First-principles data

We ran PBEsol on Ga₃InN₂As₂ [#6] (+2.25% biaxial strain in the (001) plane) and found that its volume per atom is 18 A^3/atom.
We ran MACE-MPA-0 (machine-learned potential) on CsNaNb2O6 [P4/mmm] (remark: without LO-TO splitting) and found that its highest Γ-point phonon frequency is 783 cm^-1.
We ran r²SCAN on Sn₂Si₃C₄Ge [#8] (+3% biaxial strain in the (001) plane) and found that its volume per atom is 15 A^3/atom.
We ran LAK on SnZrBa₂O₆ [#123] and found that its E_form is -3.1 eV per atom.